Zn3Bi4Sb2 (P-1) / r2SCAN+rVV10 / formation energy from the elements 0.1 eV per atom
Nb3SbTe3 (P2_1/m) / r2SCAN+rVV10 / formation energy from the elements -0.4 eV per atom
Hf15PdSi16 (Cm) / r2SCAN / formation energy from the elements -0.8 eV per atom
MgAuF5 (P-1) / r2SCAN / formation energy from the elements -2.3 eV per atom
Bi3AsTe6 (R3m) / rev-vdW-DF2 / formation energy from the elements -0.2 eV per atom
Mg4Mo2O9 (C2/c) / r2SCAN+rVV10 / formation energy from the elements -2.6 eV per atom
YAg16Ga8Al7Te32 (I-4) / HSEsol / formation energy from the elements -0.4 eV per atom
ErY7Ta24N48 (Cm) / r2SCANh / formation energy from the elements -1.4 eV per atom
EuPd3O4 (Pm-3n) / r2SCAN / formation energy from the elements -1.4 eV per atom
Cs8Au8OsI15Br8 (Cm) / r2SCAN+rVV10 / formation energy from the elements -0.8 eV per atom
RuNb15N16 (Cm), no spin / r2SCAN / formation energy from the elements -1.2 eV per atom
Ba2CuO2Cl (R-3m) / r2SCAN / formation energy from the elements -2.4 eV per atom
Ac2PtTe (P63/mmc) / r2SCAN+rVV10 / formation energy from the elements -1.5 eV per atom
La2Pd2O7 (Fd-3m) / HSE06 / formation energy from the elements -1.8 eV per atom
Y36Ir12CO12 (Pmm2), nonmagnetic calculation / r2SCAN / formation energy from the elements -1.6 eV per atom
GaAlP2 (R3m) / r2SCAN+rVV10 / formation energy from the elements -0.6 eV per atom
K2SnO3 (Pnma) / r2SCAN / formation energy from the elements -1.8 eV per atom
Ni2CuIn (Fm-3m) / r2SCAN / formation energy from the elements 0.0 eV per atom
Hf2CoP (P2_1/m) / PBEsol / formation energy from the elements -1.0 eV per atom
BaBi2 (P2_1/m) / r2SCAN+rVV10 / formation energy from the elements -0.8 eV per atom
MoRh2 (Cmcm) / r2SCAN / formation energy from the elements -0.2 eV per atom
CaBeO2 (P2_12_12_1) / r2SCAN / formation energy from the elements -2.9 eV per atom
Tl2ZrTe3 (C2/m) / r2SCAN+rVV10 / formation energy from the elements -0.7 eV per atom
Tb4PdZn3 (P4/mmm) / r2SCAN / formation energy from the elements -0.5 eV per atom